Calculated properties

[rev-vdW-DF2] clean (001) surface of monoclinic HfO2, ordered monolayer of the phosphonic acid C8H19O3P (R-PO(OH)2 → RPO3H* + H*, R = octyl, H* on a surface anion), 3.79 molecules per nm², 1 per cell: number of gauche torsions along the tails, Ng = 0 per cell, average number of molecule–surface bonds = 3 per molecule, average O(molecule)–Hf(surface) bond distance = 2.29 angstrom
[DD-PBE0 on HSE06 geometries] beta-Si3N4 (P63/m), Cr on Si's site, charge -1, spin 3/2, about Cs symmetry, nucleus: N with 2 Si at 1.70 Å and 1 Cr at 1.89 Å, 1.89 Å from the atom with the most spin: isotropic ¹⁴N hfcc = -5.00 MHz, ¹⁴N dipolar HFCC A_dip (A∥ = A_iso + 2A_dip) = -0.28 MHz, ¹⁴N NQCC = -1.59 MHz, spin density integrated over the atom's Voronoi cell = 0.022 electrons
[rev-vdW-DF2//r2SCAN+rVV10] amorphous SiO2 with 4.1×10¹⁴ OH/cm², MoO2Cl2 adsorbed on a full inhibitor layer of hexamethyldisilazane (bound by SiMe3(NHSiMe3) + H* → SiC3H9* + SiC3H11N; 2.8 per nm²), 1.45 nm² cell (remark: not checked against measurements; one patch of a glass that a learned potential made; the slab has a lower form): adsorption energy of the intact molecule, negative when bound = -0.33 eV
[HSE06-D3//r2SCAN+rVV10] atomic Cl adsorbed on bare anatase TiO2(101), coverage 0.86 per nm² (remark: not checked against measurements): E_ads (negative for stable adsorption) = -0.57 eV, adsorption energy with respect to 1/2 Cl2(g) = 0.75 eV
[PBEsol] TaN (P-6m2), WC-type structure, in shear on (0001) along [2-1-10], other stresses relaxed (remark: the same calculation in r2SCAN missed its lab check; in r2SCAN an instability sets in before the peak): τ_ideal (true shear stress, first peak) = 39.6 GPa
[HSE06 (partly with r2SCAN force constants) + T-matrix and Boltzmann transport] wurtzite InN (P63mc), F atom occupying a N lattice site, charge +2, no free-carrier scattering, 1e20 defects/cm³, averaged over directions (remark: the same calculation in r2SCAN missed its lab check on dopants that give free carriers): LTC at 300 K with the defect modelled solely by its mass difference ΔM = 132 W/(m·K)
[scalar-relativistic MP2] isolated neutral S–Zn diatomic system, lowest electronic state found, relative to the separate atoms (remark: not checked against measurements): interaction energy at a separation of 1.1 Å = 40.10 eV, interaction energy at a separation of 1.2 Å = 25.23 eV, interaction energy at a separation of 1.3 Å = 15.33 eV, interaction energy at a separation of 1.4 Å = 8.737 eV, interaction energy at a separation of 1.5 Å = 4.420 eV, interaction energy at a separation of 1.6 Å = 1.673 eV
[LAK on r2SCAN geometries] InAs:Te (F-43m, N_Te = 5.6×10²⁰ cm⁻³, 3.12% of As sites), periodic array of neutral dopants, at the undoped r2SCAN+rVV10 lattice, no spin-orbit coupling (remark: not checked against measurements; the sampled k-points may miss some valleys): penetration of the Fermi level into the conduction band of the impurity-free host with as many electrons in a uniform positive background = 1.182 eV
[rev-vdW-DF2] reaction Mo((CH3)3CN)(N(CH3)2)2* → Mo((CH3)3CN)(N(CH3)2)* + N(CH3)2* on Si-terminated tetragonal MoSi2(112) (remark: this method missed its lab check; the barrier may be too low, as DFT didn't follow the whole path): ETS − EIS, with the adsorbed reactant as initial state = 0.23 eV
[LC-ωPBE-D3(BJ)/SMD//B3LYP-D4 with no outer waters] the aqueous conversion of [Sc(C2H5O7P2)(OH)(H2O)3]⁻ (distorted octahedral, singlet, ligand bound by 2 phosphoryl O, protonated at alcohol O and phosphoryl O) to [Sc(C2H4O7P2)(H2O)4]⁻ (octahedral, singlet, ligand bound by 2 phosphoryl O, protonated at alcohol O), balanced by liquid water; ligand, in any protonation state: 1-hydroxyethane-1,1-diphosphonate (remark: not checked against measurements): standard-state Gibbs free energy change (25 °C) = 12.9 kJ mol⁻¹
[transition-state theory on r2SCAN+rVV10] Al2O3 in the amorphous state, reaction Al-O + H2O → Al-OH + H-O of one molecule with one Al-O bond, at one 1.95 Å bond picked as typical, with the attacked Al bonded to 5 O, and the leaving O to 3 Al at angles of 98° and 121° to the bond (remark: not checked against measurements; a learned potential made the glass; other bonds change too; may be several orders of magnitude too high; the search is unsure in glasses with a metal; includes the molecule's move from another atom, where it may react more easily; rough, as the saddle's unstable mode wasn't resolved; no tunnelling or back reaction): log₁₀ of the elementary-step rate constant in s⁻¹ once the molecule has reached the bond, at 25 °C = -24.9
[ωB97X-D3(BJ)] gaseous C2H5⁺, singlet, cation of: ethyl radical: separation between the carbon atoms = 1.379 angstrom, minimum C-H bond length = 1.088 angstrom, longest C-H bond = 1.315 angstrom